{"compound": "orthorhombic CaVO3", "space_group": "Pnma, no. 62", "method": "r2SCAN+U", "density [g/cm³]": 4.29, "energy above competing phases [meV/atom]": -6, "measured": "density 4.291 g/cm³ (perovskite type, X-ray cell volume)"}
{"compound": "Sr2RuO3Cl", "space_group": "P4/nmm, no. 129", "method": "r2SCAN+rVV10", "density [g/cm³]": 5.41, "energy above competing phases [meV/atom]": 123, "cohesive energy [eV/atom]": 5.24, "states at Fermi level [per eV per atom]": 0.23}
{"compound": "CoCrVO7 (cobalt chromium vanadium oxide)", "space_group": "P1, no. 1", "method": "r2SCAN meta-GGA", "density [g/cm³]": 3.80, "energy above competing phases [meV/atom]": 24, "cohesive energy [eV/atom]": 5.11}
{"compound": "Rb2GeBr6", "space_group": "Fm-3m, no. 225", "method": "DFT (PBE)", "density [g/cm³]": 3.81, "cohesive energy [eV/atom]": 2.60}
{"compound": "KTiSi2O6", "space_group": "C2/c", "method": "r2SCAN+U", "density [g/cm³]": 3.38, "energy above competing phases [meV/atom]": -2}
{"compound": "Ra2LaBiO6 (radium lanthanum bismuth oxide)", "space_group": "R-3, no. 148", "method": "DFT (PBEsol)", "density [g/cm³]": 8.61}
{"compound": "Sr7UGe8", "space_group": "Cmm2", "method": "DFT (PBE)", "density [g/cm³]": 5.23, "energy above competing phases [meV/atom]": 81, "cohesive energy [eV/atom]": 3.46, "states at Fermi level [per eV per atom]": 0.57}
{"compound": "intermetallic WRu8Pt", "space_group": "Amm2, no. 38", "method": "r2SCAN meta-GGA", "density [g/cm³]": 14.23, "energy above competing phases [meV/atom]": 9, "cohesive energy [eV/atom]": 6.46, "states at Fermi level [per eV per atom]": 0.66}
{"compound": "CsK2P (cesium potassium phosphide)", "space_group": "F-43m, no. 216", "method": "r2SCAN+rVV10", "density [g/cm³]": 2.95, "energy above competing phases [meV/atom]": 97, "cohesive energy [eV/atom]": 1.81}
{"compound": "SrFe2O(BO3)2", "space_group": "R-3, no. 148", "method": "r2SCAN+U", "density [g/cm³]": 3.03}
{"compound": "intermetallic Pu3Ru", "space_group": "Pnma, no. 62", "method": "DFT (PBE)", "density [g/cm³]": 13.89, "energy above competing phases [meV/atom]": 91, "cohesive energy [eV/atom]": 4.20, "states at Fermi level [per eV per atom]": 4.43}
{"compound": "Li2RuO3 (lithium ruthenium oxide)", "space_group": "C2/m, no. 12", "method": "r2SCAN meta-GGA", "density [g/cm³]": 5.18, "energy above competing phases [meV/atom]": -7, "cohesive energy [eV/atom]": 4.71, "states at Fermi level [per eV per atom]": 0.02}